crystal; case; theory; remark; d(H–Ge) at the TS (bond formed) [Å]; TS bond length of the C–H bond that is cleaved [Å]; lower bound on the TS imaginary frequency [cm⁻¹]
otherwise clean Ge(001)-2×1; "reaction CH2* → CH* + H* (decomposition of an adsorbed fragment; the group's H moves to a surface Ge atom that is two bonds from its site) bridging the two atoms of one dimer (Ge and Ge), 2.56 nm² cell"; r²SCAN+rVV10; "other bonds change too; the surface rearranged as it relaxed"; 1.65; 2.06; 772